When rhombohedral ordered Si0.125Ge0.875 [R3] is calculated with PET-OMat-S (machine-learned potential), the average volume per atom is 21 A^3/atom.
When cubic dicesium telluride [Fm-3m] is calculated with r2SCAN meta-GGA, the mass density is 3.621 g/cm^3, the average distance from each atom to its closest neighbor is 3.884 Å, the cell parameter a is 8.969 Å and the average distance from the Te site to its 8 nearest neighbors is 3.884 Å. In the lab, Cs2Te (Pnma) shows a density of 4.3 g/cm³ (pycnometric).
When cubic FNa3Te [Pm-3m] (at 6 GPa) is calculated with r2SCAN meta-GGA, the lowest zone-centre optic mode frequency (negative when imaginary) is 141.7 cm^-1, the mean high-frequency relative permittivity is 3.718, the static refractive index n(0) averaged over directions is 1.928 and the optical birefringence (extraordinary minus ordinary) is 0.000.
We ran optB88-vdW on orthorhombic AsBInN [Amm2] and found that its computed VBM–CBM gap is 0.7 eV.
When monoclinic Br2H4O2Zn [C2/m] is calculated with DFT (PBEsol), the computed direct gap Eg,dir is 3.371 eV.
We ran r2SCAN meta-GGA on monoclinic As3BaW [C2/m] (at 1.5 GPa) and found that its cell parameter a is 17.00 Å, its lattice constant b is 4.563 Å, its c is 7.328 Å, its mass density is 6.455 g/cm^3, its average distance from each atom to its closest neighbor is 2.587 Å and its smallest first-neighbour distance of arsenic is 2.379 Å.
We ran r2SCAN meta-GGA on trigonal Fe5In [P-3m1] and found that its mass density is 8.277 g/cm^3, its average distance from each atom to its closest neighbor is 2.484 Å, its cell parameter a is 4.169 Å, its c is 5.252 Å and its average distance from the In site to its 14 nearest neighbors is 2.779 Å.
We ran DFT (PBEsol) on trigonal CuInSb [P3m1] and found that its enthalpy of formation is 0.1 eV per atom.
We ran HSE06 hybrid DFT on tetragonal AlIn2Mg [I-4m2] (+3% biaxial strain in the (001) plane, other dimensions held) and found that its mean in-plane stress σ∥ (positive = tensile) is 3.052 GPa.
When trigonal CF2N2Sr2 [P-3m1] (+0.5% uniaxial strain along [1-100]) is calculated with optPBE-vdW (remark: without LO-TO splitting), the maximum zone-center phonon frequency (no LO-TO splitting) is 2071 cm^-1.
When rhombohedral Cd3Se7Zn4 [R3m] (-1% biaxial strain in the (0001) plane) is calculated with r2SCAN meta-GGA, the lowest zone-centre optic mode frequency (negative when imaginary) is 20.74 cm^-1.
We ran r2SCAN+rVV10 on hexagonal Ni6Si4Ti [P-6m2] and found that its average volume per atom is 12 A^3/atom.
We ran DFT (PBEsol) on orthorhombic Cd2Pb3S3Se2 [Imm2] (on the lattice of Cd2Hg3S3Se2) (remark: without LO-TO splitting) and found that its maximum zone-center phonon frequency (no LO-TO splitting) is 346 cm^-1.
We ran r2SCAN meta-GGA on alpha-divanadium pentoxide (-1.5% biaxial strain in the (100) plane) and found that its low-frequency dielectric constant is 18. When unstrained V2O5 (Pmmn) is measured, the static permittivity is 14.
We ran r2SCAN meta-GGA on trigonal AlF9Sc2 [P-3m1] (-0.8% biaxial strain in the (0001) plane) and found that its lowest zone-centre optic mode frequency (negative when imaginary) is 44.79 cm^-1, its mean high-frequency relative permittivity is 2.047, its static refractive index n(0) averaged over directions is 1.431 and its optical birefringence (extraordinary minus ordinary) is 0.008.
We ran r2SCAN+SOC on tetragonal Li2PbRaSe4 [I-42m] and found that its average electron effective mass is 0.46 m_0.
When tetragonal AgNb3Ru4 [I4/mmm] (on the lattice of Nb3Ru4Cu) is calculated with r2SCAN meta-GGA, the basal-plane ρe-ph at 300 K is 37.56 uOhm cm, the phonon contribution to the c-axis resistivity at 300 K is 40.67 uOhm cm, the electron-phonon coupling parameter is 0.511 and the conduction-electron mean free path at 300 K is 20.02 nm.
When tetragonal LiLuS2 [I4_1/amd] is calculated with mTASK, the computed VBM–CBM gap is 3.5 eV.
We ran HISS on monoclinic ordered MgScMo0.5W0.5O4 [C2/m] (remark: not the ground state; doubtful: the cell and its end members may not have kept one structure) and found that its formation energy referenced to the Imma phases of MgScMoO4 and MgScWO4 is -207.9 meV atom⁻¹.
We ran HSE06 hybrid DFT on LaCo2PtAl2 [Cccm] and found that its DOS within ~0.4 eV of EF is 0.400 states/eV per atom, its G_VRH is 79.60 GPa, its Hill-averaged Young's modulus is 200.4 GPa, its highest phonon frequency at q = 0 for the cell used in the calculation is 408.3 cm^-1, its Poisson's ratio (Hill) is 0.259 and its polycrystalline longitudinal sound velocity is 5.313 km s⁻¹.
When NaCl-type calcium monoselenide is calculated with evGW0@r2SCAN, the computed VBM–CBM gap is 3.8 eV. Experimentally, it has a band gap of 3.85 eV (NaCl type, single crystal, 2 K, indirect, X conduction band to Γ valence band).
When trigonal FeV2 [P-3m1] (at 2.5 GPa) is calculated with r2SCAN meta-GGA (remark: without LO-TO splitting), the maximum zone-center phonon frequency (no LO-TO splitting) is 324 cm^-1.
We ran r2SCAN meta-GGA on cubic CuLaNi4 [F-43m] and found that its enthalpy of formation is -0.1 eV per atom. Experiment gives CuLaNi4 (P6/mmm) a formation enthalpy of -34.2 kcal/mol (298 K, aluminum solution calorimetry).
We ran DFT (PBEsol) on tetragonal BF5Na2 [I4_1/amd] and found that its mean high-frequency relative permittivity is 1.725, its static refractive index n(0) averaged over directions is 1.313 and its optical birefringence (extraordinary minus ordinary) is -0.009.